r2SCAN gives Mg4HfIn7 [P-3m1, #164] a colour CIELAB (L*) of 92, a colour CIELAB (a*) of -1, a colour CIELAB (b*) of -1 and a colour CIELAB (C*) of 1. r2SCAN gives Li5In4 [P-3m1, #164] a colour CIELAB (L*) of 80, a colour CIELAB (a*) of 0.00, a colour CIELAB (b*) of -4 and a colour CIELAB (C*) of 4. r2SCAN gives LaNi9Si2 [I41/amd] a colour CIELAB (L*) of 84, a colour CIELAB (a*) of -1, a colour CIELAB (b*) of 5 and a colour CIELAB (C*) of 5. r²SCAN+rVV10 gives Y8PtTe4Se3 [R-3m, #166] a colour CIELAB (L*) of 60, a colour CIELAB (a*) of 3, a colour CIELAB (b*) of 8 and a colour CIELAB (C*) of 8. r2SCAN predicts that LaPt2Ga2 [P4/nmm, #129] has a colour CIELAB (L*) of 77, a colour CIELAB (a*) of 4, a colour CIELAB (b*) of 5 and a colour CIELAB (C*) of 7. r²SCAN+rVV10 gives BaGaBi2 [C2/c, #15] a colour CIELAB (L*) of 78, a colour CIELAB (a*) of -2, a colour CIELAB (b*) of -1 and a colour CIELAB (C*) of 3. r2SCAN gives Ca2Pd4Ga3 [Cmce, #64] a colour CIELAB (L*) of 81, a colour CIELAB (a*) of 0.00, a colour CIELAB (b*) of 9 and a colour CIELAB (C*) of 9. r2SCAN predicts that Hf6CN [P-31c] has a colour CIELAB (L*) of 76, a colour CIELAB (a*) of -3, a colour CIELAB (b*) of 1 and a colour CIELAB (C*) of 3. r2SCAN predicts that Zn2In2Ga [P4/mbm] has a colour CIELAB (L*) of 96, a colour CIELAB (a*) of 0.00, a colour CIELAB (b*) of 0.00 and a colour CIELAB (C*) of 0.00. r2SCAN gives Ca2Cu2SbP [P-6m2, #187] a colour CIELAB (L*) of 76, a colour CIELAB (a*) of -2, a colour CIELAB (b*) of 2 and a colour CIELAB (C*) of 3. r2SCAN predicts that Ba3Pt4Zn4 [I-43m, #217] has a colour CIELAB (L*) of 76, a colour CIELAB (a*) of -3, a colour CIELAB (b*) of 2 and a colour CIELAB (C*) of 4. r2SCAN predicts that Y3Al [P6_3/mmc, #194] has a colour CIELAB (L*) of 76, a colour CIELAB (a*) of 0.00, a colour CIELAB (b*) of 3 and a colour CIELAB (C*) of 3.